First-principles data

Ir2Mg4B3 (C2/m) by r2SCAN meta-GGA => position of the reflectivity dip 490 nm, reflectivity at the dip 31 %
NdPtSb (P63mc) by r2SCAN meta-GGA => position of the reflectivity dip 410 nm, reflectivity at the dip 37 %
Sn6Mg6Ba (Immm) by r2SCAN meta-GGA => position of the reflectivity dip 400 nm, reflectivity at the dip 64 %
YRu2Ge2B (P4/mmm) by r2SCAN meta-GGA => position of the reflectivity dip 500 nm, reflectivity at the dip 36 %
RhCo4Sc5 (P4/mmm) by r2SCAN meta-GGA => position of the reflectivity dip 390 nm, reflectivity at the dip 44 %
Ga3Ru2Co (P4/mmm) by r2SCAN meta-GGA => position of the reflectivity dip 520 nm, reflectivity at the dip 39 %
Zn8PdY3 (R3m) by r2SCAN meta-GGA => position of the reflectivity dip 440 nm, reflectivity at the dip 47 %
IrTe2 (C2) by r2SCAN+rVV10 => position of the reflectivity dip 560 nm, reflectivity at the dip 47 %
PdCo4Ta (F-43m) by r2SCAN meta-GGA => position of the reflectivity dip 550 nm, reflectivity at the dip 52 %
shandite-type Tl2Rh3S2 by r2SCAN meta-GGA => position of the reflectivity dip 450 nm, reflectivity at the dip 35 %
Au2PdMn (P4/mmm) by r2SCAN meta-GGA => position of the reflectivity dip 510 nm, reflectivity at the dip 56 %
InBa2 (I4/mmm) by r2SCAN meta-GGA => position of the reflectivity dip 400 nm, reflectivity at the dip 36 %
TiPd2Sb (P4/mmm) by r2SCAN meta-GGA => position of the reflectivity dip 650 nm, reflectivity at the dip 45 %
CaFeSi3 (I4mm) by r2SCAN meta-GGA => position of the reflectivity dip 390 nm, reflectivity at the dip 40 %
PaLi6O6 (R-3m) by r2SCAN meta-GGA => position of the reflectivity dip 560 nm, reflectivity at the dip 4 %
Ag6SrP2 (P4/mmm) by r2SCAN meta-GGA => position of the reflectivity dip 650 nm, reflectivity at the dip 39 %